orthorhombic ordered TiSi0.5Ge0.5 (Pmn2_1, no. 31) by rSCAN (remark: doubtful: it includes the strain energy of another functional's geometry) → formation energy -0.7 eV/atom
SnGeBi2Sb2S8 (R3m) by rVV10 → formation energy -0.5 eV/atom
orthorhombic barium lead titanium oxide (BaPbTi2O6) (Imm2, no. 44) by SevenNet-l3i5 (machine-learned potential) → formation energy -2.7 eV/atom
Bi2Sb2SeTe5 (Pm), sheet, 1 layer by vdW-DF-cx (remark: doubtful: it includes the strain energy of another functional's geometry) → formation energy -0.1 eV/atom
Mg2Zn3CdO6 (Cm) by DFT-r2SCAN → formation energy -1.9 eV/atom
NaLaHf2O6 (I-42m) by MACE-MPA-0+D3(BJ) (machine-learned potential) → formation energy -3.5 eV/atom
rhombohedral ordered K0.75Li0.25NbO3 (R3m, no. 160) by DFT (LDA) (remark: doubtful: it includes the strain energy of another functional's geometry) → formation energy -2.8 eV/atom
cubic ordered Na0.25Li0.75H (Pm-3m, no. 221) by DFT-PBEsol → formation energy -0.3 eV/atom
orthorhombic niobium tungsten molybdenum sulfide (NbWMo2S8) (Pmm2, no. 25) by PBE+D3(BJ) → formation energy -1.0 eV/atom
rhombohedral ruthenium cobalt palladium silicide (RuCoPd2Si8) (R-3m, no. 166) by PET-OMat-S (machine-learned potential) → formation energy -0.3 eV/atom
orthorhombic Fe-Co-Sn compound FeCo2Sn3 (Pmma, no. 51) by PET-OMat-S (machine-learned potential) → formation energy -0.1 eV/atom
tetragonal ordered In0.8Al0.2P0.8Sb0.2 (I-4, no. 82) by DFT-PBEsol → formation energy -0.2 eV/atom
monoclinic ordered Sc0.6Al0.4N (C2/m, no. 12) by DFT-PBEsol → formation energy -1.7 eV/atom
TiSi2-type TiGe2 by PBE+rVV10L (remark: doubtful: it includes the strain energy of another functional's geometry) → formation energy -0.5 eV/atom
Al4InGaTe3Se3, sheet by DFT-r2SCAN → formation energy -0.6 eV/atom
LiAlSi2O6 (C2/c) by revPBE (remark: doubtful: it includes the strain energy of another functional's geometry) → formation energy -2.6 eV/atom; vs observed: formation enthalpy -730.1 kcal/mol, or -3.166 eV/atom (α spodumene, 298 K)
CdV2O6 (C2/m) by DFT-r2SCAN → formation energy -2.3 eV/atom
C49 ZrSi2 by DFT-PBE (remark: doubtful: it includes the strain energy of another functional's geometry) → formation energy -0.7 eV/atom; vs observed: formation enthalpy -159 kJ/mol (C49, 298 K)
monoclinic ordered Zr0.5Ti0.5S3 (Pm, no. 6), free-standing 2D crystal, number of layers: 1 by PBE+D3(BJ) → formation energy -1.2 eV/atom
TlSbPBr (R3m) by DFT-PBEsol → formation energy -0.3 eV/atom
zirconium tin selenide (ZrSn2Se6), free-standing 2D crystal by DFT-r2SCAN → formation energy -0.8 eV/atom
MgZnSi2O6 (R3) by RPBE (remark: doubtful: it includes the strain energy of another functional's geometry) → formation energy -2.2 eV/atom
orthorhombic ordered Sn0.5Si0.5O2 (Pnc2, no. 30) by DFT-PBEsol → formation energy -2.2 eV/atom
monoclinic ordered LiGa0.5Al0.5O2 (C2/m, no. 12) by PBEsol+D3(BJ) (remark: doubtful: it includes the strain energy of another functional's geometry) → formation energy -2.5 eV/atom
rhombohedral ordered Ga0.4Al0.6Sb0.8As0.2 (R3m, no. 160) by DFT-PBE → formation energy -0.2 eV/atom
AlN (F-43m) by RPBE → formation energy -1.4 eV/atom; vs observed: AlN (wurtzite, P63mc): formation enthalpy -318.4 kJ/mol, or -1.65 eV/atom (300 K)
cubic BaPbLaPO6 (F-43m, no. 216) by revPBE → formation energy -2.1 eV/atom
monoclinic yttrium scandium nitride (YSc4N5) (C2/m, no. 12) by DFT-PBEsol → formation energy -2.0 eV/atom
Fe2Co3Ni3 (Pmmm) by DFT-PBE → formation energy 0.0 eV/atom
hexagonal Re-Fe compound ReFe3 (P6_3/mmc, no. 194) by SevenNet-l3i5 (machine-learned potential) → formation energy -0.1 eV/atom
tetragonal Cd2ZnSSe2 (I-4m2, no. 119) by PBE+D3 (remark: doubtful: it includes the strain energy of another functional's geometry) → formation energy -0.7 eV/atom
trigonal molybdenum chromium nitride (Mo3CrN4) (P-3m1, no. 164) by DFT (LDA) (remark: doubtful: it includes the strain energy of another functional's geometry) → formation energy -0.9 eV/atom